Simulation summary

lone Nb adatom on a suspended 1H-MoS₂ sheet, one layer thick, where the three S columns around one ring are vacant, where the adatom comes to rest by r2SCAN+rVV10 => Bader charge of Nb 0.81 e, Hirshfeld moment of Nb 0.03 μB, net spin moment 1 μB, shortest Nb-Mo distance 2.55 Å, shortest Nb-S distance 2.68 Å
one Sc atom on free-standing monolayer 1H-MoTe2 with O in place of one Te of the upper face, at the transition state for passing through by r2SCAN+rVV10 (remark: the highest hop lies on one face, not in the crossing) => height above the sheet's mid-plane -2.75 Å, Bader charge of Sc 1.43 e, Hirshfeld moment of Sc 0.01 μB, net spin moment 1 μB, shortest Sc-Te distance 2.57 Å, shortest Sc-Mo distance 2.86 Å
(101) face of α-cristobalite (SiO₂) bearing 4.9 single silanols (≡Si–OH) per square nanometre, reaction Ga-O-H* + LaCp3 → Ga-O-La(C5H5)2* + CpH (next cycle's ligand exchange; following O-H* + GaMe3 → O-GaMe2* + CH4 and then O-GaMe2* + H2O → O-GaMe(OH)* + CH4 and then O-GaMe(OH)* + H2O → O-Ga(OH)2* + CH4; the grafted Ga is bonded to one O and one OH of the surface), computational cell spanning 1.63 nm^2 by HSE06-D3(BJ)//r2SCAN+rVV10 (remark: not checked against measurements; the reference surface relaxed to a lower form; the starting fragment isn't quite the equation's) => adsorption energy before reaction (negative if bound) -1.55 eV, reaction energy (from the separated reactants to the separated products) -0.86 eV, reaction energy (from the separated reactants to the adsorbed products, before desorption) -1.69 eV, desorption energy of the gaseous product 0.84 eV
uncovered (111) face of palladium, O atom (bonded to C, and to Pd of the surface) of intact adsorbed acetic acid, θ = 0.95 nm⁻² by RPBE ΔSCF on r2SCAN+rVV10 geometries => core-level O 1s binding energy (from the Fermi level, calibrated to one measured line) 531.73 eV
periclase (magnesia), Cr replacing Mg (Cr_Mg), net spin moment: 2 μB for charge +2, 3 μB for charge +1 by r2SCAN (remark: from an extrapolated curve; such barriers missed their lab check, and real ones can be far lower) => classical capture barrier from the configuration-coordinate curves (hole capture at charge +1) 0.18 eV, Marcus capture barrier (hole capture at charge +1) 0.19 eV
bcc W Σ3 (111)[11̄0] symmetric tilt GB with Mg at the boundary, substitutional at W site, 2.87 solute atoms/nm² by r2SCAN => shortest Mg-W distance 2.91 Å, Bader charge of the Mg solute 1.58 e, expansion normal to the boundary, relative to the clean one 0.01 Å
Ga-Zn-O in the amorphous phase (Ga:Zn at. ratio 2:1), O atom (of a hydroxyl; neighbours Ga at 1.92 Å (which has 4 O), Ga at 1.94 Å (5 O); H at 0.990 Å; 0.99 Å from the defect) at interstitial H (charge +1; as a hydroxyl; nearest metals Ga at 2.4 Å, Ga at 2.4 Å, Ga at 2.6 Å, Ga at 2.9 Å and Ga at 2.9 Å) by LAK ΔSCF on r2SCAN geometries (remark: a learned potential made the glass; includes a lasting rearrangement of the glass; without the cell's charged background, about 0.2 eV higher per unit of positive charge) => core-level O 1s binding-energy shift (relative to its element's mean in the defect-free film) 1.55 eV
isolated slab with 6 metal-atom layers built from bulk ferroelectric Pca21 ZrO₂ in the (111) orientation, polar axis c, 1 × (OH⁻ on +P face, H⁺ on −P face) per 46 Å² cell, 2 Al on Zr sites and 1 O vacancy per cell, dopants in the outermost cation plane on the positive side by r2SCAN on r2SCAN+rVV10 geometries (remark: not checked against measurements; includes a lasting rearrangement of the host; sensitive to the arrangement of H) => change on doping in the vacuum-level step (polarization's positive face minus polarization's negative face) 0.76 eV
ordered Hf₀.₅Zr₀.₅O₂ in P2₁, Au replacing Hf (Au_Hf), chemically ordered alloy by r2SCAN with HSE06 band edges (remark: such peaks were too low in GaN) => emission peak if radiative (hole capture at charge -2) 1.97 eV
near-interface Ge dangling bond with two Si and one Ge back-bonds at SiO₂ on strain-relaxed Si₀.₂₅Ge₀.₇₅(001), 0.9 Å into the Si0.25Ge0.75 from interface 1, total charge 0, reaction: Ge• + HF → Ge-F + H by r2SCAN+rVV10 (remark: one path at one site in one model; an end point may not be fully relaxed; not checked against measurements) => reaction energy from separated reactants to separated products 0.90 eV
the gas-phase protolysis RhCp(CO)2 + CH3SH → Rh(CH3S)(CO)2 + CpH by ωB97M-V//ωB97X-D3(BJ) (remark: this method missed its lab check on transition metals' reaction enthalpies) => reaction enthalpy at 298 K 103.1 kJ/mol, Gibbs energy of reaction at 100 °C and 1 bar 103.7 kJ/mol, Gibbs energy of reaction at 200 °C and 1 bar 103.8 kJ/mol, Gibbs energy of reaction at 300 °C and 1 bar 104.1 kJ/mol, Gibbs energy of reaction at 400 °C and 1 bar 104.4 kJ/mol
Si vacancy near the interface of a ZrO₂/SiO₂ stack on Si(001), at a depth of 7.2 Å in the Si from interface 1, between its upper (001) surface and SiO₂, site bound to 4 Si by r2SCAN (remark: one site in one model; shallow levels aren't counted; a nearby site is lower; a lower state of another sort isn't counted; the defect moves or rebonds away from this site) => stable charge with the Fermi level at the VBM of Si 1 e, stable charge with the Fermi level at the CBM of Si -2 e
Al(CH₃)₂ on Al-terminated θ-CuAl₂(001) with 6.8 preadsorbed I atoms per nm², periodic surface cell of 1.46 square nanometres by rev-vdW-DF2 => net Bader charge on the adsorbate 0.74 e, work function change on adsorption -0.24 eV, highest harmonic wavenumber of the adsorbate 3019 cm-1
bare rutile GeO2(110), etch step *OH + *OH → *O + H2O(g) (H2O forming from OH and a neighbouring OH; once the site has reacted with 2 HF), 1.07 nm² cell by rev-vdW-DF2//r2SCAN+rVV10 (remark: not checked against measurements; sensitive to the slab's thickness; the initial surface may have a lower form) => reaction energy (to the separated products) 3.02 eV, reaction energy (to the adsorbed products, before desorption) 1.23 eV
O_ad on the (0001) face of Ti, O areal density 1.9 nm⁻², minimum-energy site by rev-vdW-DF2 (remark: magnetic, but relaxed without spin) => height of O above the clean surface's top atoms 1.10 Å, distance from O to the nearest Ti 1.93 Å, Bader charge of O -1.23 e
unpassivated Co(0001) surface, reaction AlMe* → Al* + Me* (further dissociation; following AlMe3 → AlMe2* + Me* and then AlMe2* → AlMe* + Me*; the grafted Al is bonded to three Co of the surface), 0.84 nm² simulation cell by transition-state theory on rev-vdW-DF2//r2SCAN+rVV10 (remark: not checked against measurements) => log10 of the rate constant of crossing the barrier in s⁻¹ (100 °C) -4.1, log10 of the rate constant of crossing the barrier in s⁻¹ (200 °C) -0.7, log10 of the rate constant of crossing the barrier in s⁻¹ (300 °C) 1.5, log10 of the rate constant of crossing the barrier in s⁻¹ (400 °C) 3.0
bare (0001)-oriented β-Si₃N₄ surface, surface Si atom (bonded to 3 N, and to C of the adsorbate; 0.2 Å below the adsorbate-free surface's top heavy atom; one of 2 alike) beside reacted Pt(MeCp)Me3 (split into C9H15Pt (on N and Si) and H (on N)), θ = 0.67 nm⁻² by PBEsol ΔSCF on r2SCAN+rVV10 geometries (remark: its lab check passed, but had no case like this; the surface is metastable, as it has a lower form; other products may be lower) => core-level Si 2p3/2 binding energy (from the vacuum level of the adsorbate-free surface, calibrated to one measured line) 107.01 eV, core-level Si 2p3/2 binding-energy shift (relative to the substrate's own line) 0.29 eV
Ge(100)-p(2×2) (clean, buckled dimers), band of the symmetric C-H stretch of CH3 bonded to Si (3 modes per cell) at the reacting site after the step SiMe3(NMe2) → SiMe3* + NMe2*, slab model with a cell area of 1.3 nm² by PBEsol (remark: not checked against measurements; the product may have lower forms) => infrared intensity (per cell, field normal to the surface) 3.5 km/mol
bare Mo(110), band of the symmetric C-H stretch of CH3 bonded to three Mo (one mode per cell) at the reacting site after the step OMe* → O* + CH3* (earlier: OMe is adsorbed alone), 1.1 nm² cell by rev-vdW-DF2 (remark: the product may have lower forms) => mean length of the stretching bonds 1.135 Å
hafnium mononitride (HfN) in Fm3̄m, unsupported 2.25-nm-thick nanosheet with (100) faces, made, 10-atomic-layer-thick film by PBEsol on rescaled r2SCAN geometries (remark: not checked against measurements) => excess energy over the bulk crystal (0 K) 0.108 eV/atom, excess energy per nominal surface area (0 K) 1.72 J/m²
amorphous oxide with a metal composition of In:Ga:Zn = 1:2:1, O atom (of a hydroxyl; neighbours Ga at 1.93 Å (which has 5 O), Ga at 1.94 Å (4 O); H at 0.970 Å; 0.97 Å from the defect) at interstitial H (charge +1; as a hydroxyl; nearest metals Ga at 2.5 Å, Ga at 2.5 Å, Zn at 2.9 Å, In at 3.0 Å and In at 3.9 Å), broadening of 1 eV, energy axis shifted so the ZnO peak matches experiment by r2SCAN with half a core hole (remark: not checked against measurements; a learned potential made the glass) => peak cross-section of the O K-edge absorption (1st of 2 peaks) 0.93 Mb, peak cross-section of the O K-edge absorption (2nd of 2 peaks) 1.75 Mb
ordered Mg₀.₁₂₅Zn₀.₈₇₅Se in F4̄3m, Zr replacing Zn (Zr_Zn), ordered-alloy cell, site 4b, Se coordination number 4, mean interatomic distance to these Se atoms 2.47 Å by DD-RSH-CAM => emission width at 300 K (hole capture at charge +1) 0.33 eV
ordered ZnSe₀.₂₅S₀.₇₅ in P4̄3m, La replacing Zn (La_Zn), chemically ordered alloy by r2SCAN => Bader charge of the La atom (defect charge +1) 1.89 e
SnSSe (S-Sn-Se from the bottom) on PtSe₂ bilayer in AbC BcA stacking, stacking notation starts at the bottom, capitals mark anions, common in-plane lattice imposed on the layers by rev-vdW-DF2 (remark: not checked against measurements) => calculated band gap 0.27 eV
amorphous In-Ga oxide (In:Ga = 3:1), O atom (bonded to 4 In at 2.18 to 2.23 Å), defect-free, quenched sample 7 by LAK on r2SCAN geometries (remark: such values missed their lab check; a learned potential made the glass) => quadrupole coupling C_Q of ¹⁷O 2.42 MHz
Al(dmap)(CH₃)₂(ads) → Al(CH₃)₂(ads) + dmap(ads) on Al-terminated NiAl(100), dmap: 1-dimethylamino-2-propoxide by RPBE//rev-vdW-DF2 => activation barrier from the adsorbed reactant 0.32 eV, energy of the transition state relative to the gas-phase reactant -0.24 eV
reaction Mo((CH3)3CN)2(N(CH3)2)2* → Mo((CH3)3CN)(N(CH3)2)2* + (CH3)3CN* on Si-terminated Mo3Si(110) by optB88-vdW//rev-vdW-DF2 (remark: the same calculation in rev-vdW-DF2 missed its lab check; the barrier may be far too high, as the path may not begin at the reactant's lowest pose) => activation barrier from the adsorbed reactant 1.34 eV
ferroelectric orthorhombic hafnia, La replacing Hf adjacent to Ta replacing Hf (La_Hf–Ta_Hf), charge state -1, total spin 1/2, approximate point group C1 by PBEsol on HSE06 geometries (remark: the electron may be partly the host's own) => net spin on all the Hf atoms 0.12 electrons, net spin on all the La atoms 0.03 electrons, net spin on all the O atoms 0.29 electrons, net spin on all the Ta atoms 0.56 electrons
tin-doped ZrO₂ in the polar Pca2_1 phase, Sn on 6.25% of cation sites, ε = -2% (biaxial), (001) film, Zr₃₀Sn₂O₆₄ SQS supercell, uniform P reversal along the tetragonal-mediated path by r2SCAN (remark: not checked against measurements) => switching barrier 45.5 meV per formula unit, energy of the reversed state relative to the start, with the dopants left in place 0.8 meV per formula unit, spontaneous polarization (half the charge switched along c) 57.5 μC/cm²
oxygen vacancy with an added nitrogen atom near the interface of amorphous Al₂O₃ deposited on monolayer MoS₂, d_int = 1.5 Å (in a-Al₂O₃, from interface #1) by HSE06+D3(BJ) (remark: one site in one model; the glass itself may hold the carrier; includes a wider rearrangement of the stack; the defect moves or rebonds away from this site; its depth differs with its charge; this method missed its lab check) => transition level above valence band of monolayer MoS2 (+2/+1) 0.31 eV
In-Ga-O in the amorphous phase (In:Ga at. ratio 2:1), O atom (bonded to 1 In and 2 Ga; 3.13 Å from the defect) at an O vacancy holding one H (charge +1; as H on metal; the missing O was bonded to 2 In and 1 Ga; nearest metals Ga at 1.9 Å, In at 2.1 Å, In at 2.4 Å, Ga at 3.0 Å and In at 3.1 Å) by HSE06 on r2SCAN geometries (remark: such values missed their lab check; a learned potential made the glass) => quadrupole coupling C_Q of ¹⁷O 5.62 MHz
gas-phase reaction [Sr(Me-amd)2]2 → 2 Sr(Me-amd)2, Me-amd: N,N'-dimethylacetamidinato by ωB97M-V//PBE0-D3(BJ) (remark: not checked against measurements) => Gibbs energy of reaction at 700 K and 1 bar 64 kJ/mol